Simulation summary

Within DFT-PBEsol, a neutral N interstitial in Ge₂SiN₄ in Cc, #9 (28-atom supercell, referenced to the pure elements) is found to have a formation energy of 3.55 eV. A neutral O interstitial defect in ordered Si₀.₅Ge₀.₅ in Pm, #6 (Ge-rich case, periodic cell with 32 atoms) was studied in WC (remark: doubtful: it includes the strain energy of another functional's geometry), where its formation energy equals -1.98 eV. A neutral missing Se atom (6-fold site) in Ti₃Se₄ in P6₃/m, #176 (Ti-rich case, periodic cell with 28 atoms) was studied in LAK (remark: doubtful: it includes the strain energy of another functional's geometry), where its formation energy equals 1.26 eV. Within SevenNet-l3i5 (machine-learned potential), a neutral missing W atom (site 3 of 4) in ordered WSe₁.₇₅Te₀.₂₅ in P3m1, #156 (36-atom supercell, referenced to the pure elements) (remark: doubtful: it includes the strain energy of another functional's geometry) is found to have a formation energy of 2.85 eV. Within DFT-PBEsol, a neutral missing B atom (site 1 of 2) in Li₄Pt₃Pd₃B₂ in P2₁, #4 (24-atom supercell, referenced to the pure elements) is found to have a formation energy of 1.13 eV. Within DFT-PBEsol, a neutral missing N atom (next to 2 Ta) in Ta₃NbN₄O₄ in Cm, #8 (36-atom supercell, referenced to the pure elements) is found to have a formation energy of 3.54 eV. Within DFT-PBEsol, a neutral O vacancy (site 3 of 3) in SnGe2O6 in C2 (36-atom cell, from the pure elements) is found to have a formation energy of 3.15 eV. Within BLYP, neutral antisite Hf on the In sublattice in Hf₂InC MAX phase (32-atom supercell, referenced to the pure elements) (remark: doubtful: it includes the strain energy of another functional's geometry) is found to have a formation energy of 1.31 eV.